bcc Fe (space group Im-3m), (001) surface, 12.7 Å film; GGA-PBEsol; average DOS within approximately ±0.2 eV of the Fermi level 1.178 states/eV per atom; near-E<sub>F</sub> spin polarization -1.70 %; highest spin magnetic moment among all atomic sites 2.836 μ_B
HfZrO4 (space group P21/m), (010) surface, 3.6 Å film; GGA-PBE; calculated minimum direct band gap 3.758 eV
monoclinic Sb<sub>4</sub>S<sub>3</sub>Se<sub>3</sub> (space group P2<sub>1</sub>/m); PBE+D3(BJ); B<sub>0</sub> 32 GPa
trigonal GaAlAsSb (space group P3m1), neutral Al vacancy (V<sub>Al</sub>), biaxial ε<sub>∥</sub> = -2%, (0001) plane in the ordered lattice's basis, cell size 36 atoms, μ<sub>i</sub> at pure-element values; GGA-PBEsol (remark: doubtful: it includes the strain energy of another functional's geometry); formation energy E<sub>f</sub> 1.45 eV
triclinic LuAgV<sub>4</sub>O<sub>12</sub> (space group P-1), neutral O vacancy (Vac<sub>O</sub>) (site 6 of 6), 36-atom supercell; B3LYP; calculated ε(lowest unoccupied) − ε(highest occupied) 2.074 eV; total spin moment m<sub>s</sub> of the cell 2 μ_B; highest spin magnetic moment among all atomic sites 1.153 μ_B
monoclinic Ga<sub>2</sub>AlAs<sub>3</sub> (space group Cm), substitutional Bi impurity at the As site (Bi<sub>As</sub>) (next to 1 Al and 3 Ga), -1% (001) epitaxial strain, dopant fraction 1/15; GGA-PBEsol; cell parameter a 7.056 Å; b-axis length 11.91 Å; c 3.973 Å; average bond length at the dopant site (4 nearest neighbors) 2.642 Å; volume change per atom 1.345 %
alpha-Bi<sub>2</sub>SeO<sub>5</sub>, neutral O vacancy (V<sub>O</sub>) (site 5 of 6), 32-atom supercell, elemental reference states; r2SCAN+D3(BJ); formation energy E<sub>f</sub> 2.62 eV
tetragonal SiGeC<sub>2</sub> (space group P4/mmm); GFN1-xTB (tight binding); calculated VBM–CBM gap 0.00 eV